Calculated properties

An O atom (bonded to 1 In and 3 Zn; 3.46 Å from the defect) at an O vacancy holding two H (charge +2; as one H on metal and a hydroxyl; the missing O was bonded to 2 In, 1 Ga and 1 Zn; nearest metals Zn at 2.0 Å, Ga at 2.1 Å, In at 2.6 Å, In at 2.7 Å and Ga at 3.3 Å) in underdense amorphous InGaZnO₄ of density 4.75 g/cm³ was studied in DFT (r2SCAN) (remark: not checked against measurements; a learned potential made the glass; without the cell's charged background, about 0.2 eV higher per unit of positive charge; with the core hole its sign may differ), where its ΔEB(O 1s, initial state) with respect to the pristine-film O average equals 0.19 eV and its initial-state O 1s core-level binding energy shift relative to the same atom in the defect-free structure equals 0.42 eV.